{"formula": "CuSi2N3(110) surface", "sg": "Cmc21, #36", "case": "t_film = 9.5 Å", "xc": "PET-MAD-S 1.6 (machine-learned potential)", "surface energy [J/m2]": 1.7}
{"formula": "indium bismuthide", "sg": "Immm, #71", "xc": "revPBE+D3(BJ)", "remark": "doubtful: it includes the strain energy of another functional's geometry", "formation energy [eV/atom]": 0.0}
{"formula": "MoSi2-type CuHf2(001) surface", "sg": "I4/mmm, #139", "case": "t_film = 5.6 Å", "xc": "PBEsol", "theoretical band gap [eV]": 0.0}
{"formula": "cesium silver bismuth bromide", "sg": "P4/mmm, #123", "xc": "PBEsol", "lattice constant a [Å]": 5.613, "lattice constant c [Å]": 11.40, "density [g/cm³]": 4.910, "mean distance to the nearest neighbour [Å]": 2.978, "mean distance from Cs to its 17 nearest neighbours [Å]": 4.190}
{"formula": "Al5P4As", "sg": "R3m", "xc": "revPBE+D3", "hole mass (harmonic mean over directions) [m_e]": 0.372}
{"formula": "sodium aluminum germanide NaAlGe", "sg": "P4/nmm, #129", "case": "(100)-oriented surface, t_film = 10.4 Å", "xc": "PBEsol", "density of states within about 0.2 eV of the Fermi level [states/eV per atom]": 0.180}
{"formula": "lithium calcium silicate(100) surface", "sg": "I-42m, #121", "case": "t_film = 12.6 Å", "xc": "rVV10", "remark": "doubtful: the cell may not be fully relaxed", "electron affinity [eV]": 3.4}
{"formula": "C15 V2Zr", "sg": "Fd-3m, #227", "case": "neutral point defect v_V, 24-site supercell", "xc": "PBEsol", "remark": "doubtful", "density of states within about 0.4 eV of the Fermi level [states/eV per atom]": 1.635}
{"formula": "B20 RuGe", "sg": "P213, #198", "xc": "PBEsol", "lattice constant a [Å]": 4.831, "lab value": "a = 4.85 Å (cubic)"}
{"formula": "platinum(II) oxide", "sg": "P42/mmc, #131", "case": "point defect Au_Pt, 1 of 16 replaced", "xc": "SevenNet-0 (machine-learned potential)", "substitution energy [eV]": 0.6}
{"formula": "ZnPO3", "sg": "R3, #146", "xc": "PBE+D3(BJ)", "volume [Å³/atom]": 14}
{"formula": "manganese monogermanide(001) surface", "sg": "P213, #198", "case": "t_film = 4.7 Å", "xc": "rSCAN", "magnetic moment [μB/atom]": 1.4}
{"formula": "Nb2CN", "sg": "R-3m, #166", "case": "point defect Zr_Nb, 1 of 14 replaced", "xc": "MACE-MPA-0 (machine-learned potential)", "substitution energy [eV]": -1.4}
{"formula": "Ti2Co3Al3 intermetallic", "sg": "R3m, #160", "case": "(11-20)-oriented surface, t_film = 6.9 Å", "xc": "r2SCAN", "remark": "doubtful", "density of states within about 0.2 eV of the Fermi level [states/eV per atom]": 0.686, "spin polarisation near the Fermi level [%]": -23.95, "largest spin moment on one atom [μB]": 2.050}
{"formula": "sulvanite-type copper niobium sulfide", "case": "neutral point defect V_Nb, 32-site supercell", "xc": "PBE", "net spin moment of the cell [μB]": 1, "largest spin moment on one atom [μB]": 0.095}
{"formula": "Al2NP", "sg": "P3m1, #156", "case": "point defect C_N, 1 of 9 replaced", "xc": "PBE+D3", "remark": "doubtful: it includes the strain energy of another functional's geometry", "substitution energy [eV]": 2.1}
{"formula": "TaWMo intermetallic", "sg": "Fmm2, #42", "case": "(110)-oriented surface, t_film = 3.9 Å", "xc": "PET-OMat-S (machine-learned potential)", "surface energy [J/m2]": 3.0}
{"formula": "PdNiSi2", "sg": "Pmn21", "case": "(100) surface, 8.5 Å film", "xc": "r2SCAN", "surface energy [J/m2]": 1.7}
{"formula": "titanium cobalt silicide TiCoSi", "sg": "P31m, #157", "case": "neutral point defect V_Co, 27-site supercell", "xc": "PBE", "density of states within about 0.4 eV of the Fermi level [states/eV per atom]": 0.748}
{"formula": "NaCs2AsO4", "sg": "P21/m, #11", "case": "neutral point defect V_As, 32-atom simulation cell, with respect to the elemental phases", "xc": "PBEsol", "remark": "doubtful", "formation energy [eV]": 12.0}
{"formula": "Ag2InSn intermetallic", "case": "(010) slab, thickness: approx. 10 Å, indexing: ordered cell, substitution: Sb for outermost In", "xc": "r2SCAN", "remark": "doubtful", "density of states within about 0.2 eV of the Fermi level [states/eV per atom]": 0.311}
{"formula": "Si2CGe(11-20) surface", "sg": "R3m, #160", "case": "t_film = 7.0 Å", "xc": "PBEsol", "work function [eV]": 4.7}
{"formula": "scandium indium gallium oxide ScInGa2O6", "sg": "R3, #146", "xc": "PBEsol", "volume [Å³/atom]": 11}
{"formula": "ordered CdS0.8Se0.2(100) surface", "sg": "Imm2, #44", "case": "t_film = 6.2 Å", "xc": "PBEsol", "electron affinity [eV]": 4.1}